Simulation summary

HSE06 hybrid DFT gives non-crystalline Al19.9Si9.3Ta6.4O64.4 (remark: a learned potential made the glass) a calculated E_g including tail states of 4.95 eV.
r2SCAN with HSE06's shift gives non-crystalline La12.1Hf11.8Nb9.8O66.3 (remark: a learned potential made the glass) a calculated Tauc bandgap E_g of 4.63 eV and a n(633 nm) of 2.088.
r2SCAN with HSE06's shift gives amorphous Zn72W15Si13 oxide (remark: a learned potential made the glass) a calculated Tauc bandgap E_g of 3.62 eV and a n(633 nm) of 1.949.
r2SCAN with HSE06's shift predicts that amorphous Si44B36Y20 oxynitride with 20% N (remark: a learned potential made the glass) has a calculated Tauc bandgap E_g of 5.23 eV and a n(633 nm) of 1.691.
r2SCAN with HSE06's shift gives non-crystalline Si19.5B12.4Ge3.5O64.6 (remark: a learned potential made the glass) a calculated Tauc bandgap E_g of 6.31 eV and a n(633 nm) of 1.485.
r2SCAN+rVV10 predicts that non-crystalline germanium-arsenic-tellurium-sulfur (5 at.% Ge, 12 at.% As, 45 at.% Te and 38 at.% S) (remark: a learned potential made the glass) has a density (d) of 4.400 g/cm³, a Young's modulus of 17.5 GPa, a ⟨CN⟩ of 2.31, an avg. bond length of 2.493 Å and an E_form of 0.0164 eV per atom.
r2SCAN+rVV10 predicts that amorphous Sb45Ag5Se50 (remark: a learned potential made the glass) has a density (d) of 5.500 g/cm³, a Young's modulus of 21.7 GPa, a ⟨CN⟩ of 2.83, an avg. bond length of 2.697 Å and an E_form of -0.126 eV per atom.
r2SCAN meta-GGA gives amorphous Si84Zr16 oxynitride with 50% N (remark: a learned potential made the glass) a static relative permittivity of 8.57.
r2SCAN meta-GGA gives non-crystalline silicon-arsenic-selenium (45 at.% Si, 6 at.% As and 49 at.% Se) (remark: a learned potential made the glass) a static relative permittivity of 7.99.
r2SCAN meta-GGA gives a-TiO2-GeO2-Al2O3 (molar ratio 53.6:37.2:9.3) (remark: a learned potential made the glass) a static relative permittivity of 14.9.
r2SCAN+rVV10 gives amorphous Si74Ca14Mg7Al5 oxide (remark: a learned potential made the glass) a density (d) of 2.504 g/cm³, a Young's modulus of 71.0 GPa, an average cation coordination number of 4.29, an avg. bond length of 1.808 Å and an E_form of -3.03 eV per atom.
r2SCAN meta-GGA gives non-crystalline Zn21.7Ge8.7W7.6O62 (remark: a learned potential made the glass) a static relative permittivity of 13.0.
r2SCAN meta-GGA predicts that amorphous In76Hf24 oxide (remark: a learned potential made the glass) has a static relative permittivity of 16.8.
r2SCAN+rVV10 gives non-crystalline Si33.5B5.9O30.3N30.3 (remark: a learned potential made the glass) a density (d) of 2.646 g/cm³, a Young's modulus of 153 GPa, an average cation coordination number of 3.85, an avg. bond length of 1.661 Å and an E_form of -1.86 eV per atom.
r2SCAN meta-GGA predicts that non-crystalline Zr17.1Ti12.3Bi4.8O65.9 (remark: a learned potential made the glass) has a static relative permittivity of 26.1.
r2SCAN with HSE06's shift gives non-crystalline gallium-germanium-antimony-sulfur (13 at.% Ga, 25 at.% Ge, 32 at.% Sb and 30 at.% S) (remark: a learned potential made the glass; this method failed a lab check: Tauc gap, between like materials) a calculated Tauc bandgap E_g of 0.605 eV.
r2SCAN meta-GGA gives amorphous Sb40Se45Te10S5 (remark: a learned potential made the glass) a static relative permittivity of 31.3.
r2SCAN with HSE06's shift predicts that non-crystalline Hf31.1Lu8.8O30.1N30.1 (remark: a learned potential made the glass) has a calculated Tauc bandgap E_g of 3.32 eV and a n(633 nm) of 2.445.
r2SCAN with HSE06's shift predicts that non-crystalline SiC0.957N0.217 (density 2.823 g/cm³) (remark: a learned potential made the glass; this method failed a lab check: refractive index) has a n(633 nm) of 2.662.
r2SCAN with HSE06's shift predicts that non-crystalline germanium-tellurium-sulfur (23 at.% Ge, 27 at.% Te and 50 at.% S) (remark: a learned potential made the glass; this method failed a lab check: Tauc gap, between like materials) has a calculated Tauc bandgap E_g of 1.22 eV.
r2SCAN with HSE06's shift predicts that non-crystalline Al15.5Si13.4Mg7.3Zr6.9O28.4N28.4 (remark: a learned potential made the glass) has a calculated Tauc bandgap E_g of 3.79 eV and a n(633 nm) of 1.977.
r2SCAN+rVV10 predicts that non-crystalline silicon-carbon-oxygen (33 at.% Si, 58 at.% C and 9 at.% O, density 2.383 g/cm³) (remark: a learned potential made the glass) has a Young's modulus of 165 GPa, a ⟨CN⟩ of 3.33, an avg. bond length of 1.765 Å, an E_form of 0.0184 eV per atom and a pressure (p) of -0.47 GPa.
r2SCAN meta-GGA predicts that amorphous Ge29As22Te49 (remark: a learned potential made the glass) has a static relative permittivity of 23.2.
r2SCAN with HSE06's shift gives amorphous Sb50Ge10Te40 (remark: a learned potential made the glass; this method failed a lab check: Tauc gap, between like materials) a calculated Tauc bandgap E_g of 0.357 eV.
r2SCAN+rVV10 predicts that non-crystalline Zn13.5Sn10.9In9.7Mg8O57.9 (remark: a learned potential made the glass) has a density (d) of 5.932 g/cm³, a Young's modulus of 114 GPa, an average cation coordination number of 5.15, an avg. bond length of 2.066 Å and an E_form of -1.90 eV per atom.
r2SCAN meta-GGA predicts that non-crystalline Zn24.9W8Ga7.2O59.8 (remark: a learned potential made the glass) has a static relative permittivity of 12.2.
r2SCAN with HSE06's shift predicts that non-crystalline germanium-tellurium-selenium (25 at.% Ge, 37 at.% Te and 38 at.% Se) (remark: a learned potential made the glass; this method failed a lab check: Tauc gap, between like materials) has a calculated Tauc bandgap E_g of 1.01 eV.
r2SCAN+rVV10 predicts that amorphous Zn71W18In11 oxide (remark: a learned potential made the glass) has a density (d) of 6.285 g/cm³, a Young's modulus of 85.9 GPa, an average cation coordination number of 4.63, an avg. bond length of 1.985 Å and an E_form of -1.80 eV per atom.
r2SCAN+rVV10 predicts that non-crystalline Si26.2Ba5.4La4.3O64.2 (remark: a learned potential made the glass) has a density (d) of 3.469 g/cm³, a Young's modulus of 61.6 GPa, an average cation coordination number of 4.83, an avg. bond length of 2.042 Å and an E_form of -3.14 eV per atom.
r2SCAN with HSE06's shift gives non-crystalline Ti23.8Bi5.2La1.7Te3.8O65.5 (remark: a learned potential made the glass) a calculated Tauc bandgap E_g of 3.87 eV and a n(633 nm) of 2.352.
a learned potential predicts that amorphous As27Si14S59 has a mass per unit volume of 2.437 g/cm³, a total atom concentration of 34.07 atoms/nm³ and a ⟨r⟩ of 2.558.
r2SCAN meta-GGA gives amorphous La59Hf31Pb5Te5 oxide (remark: a learned potential made the glass) a static relative permittivity of 22.5.